DFT results

r²SCAN predicts that an O vacancy with added H near the interface of orthorhombic Hf0.5Zr0.5O2(100) on amorphous SiO2 (1.8 Å into the orthorhombic Hf0.5Zr0.5O2 from interface 1) (remark: one site in one model; not checked against measurements) has a binding energy (positive if bound) relative to interstitial H 6.2 Å into the orthorhombic Hf0.5Zr0.5O2 (Fermi level at the CBM of orthorhombic Hf0.5Zr0.5O2) of 0.78 eV.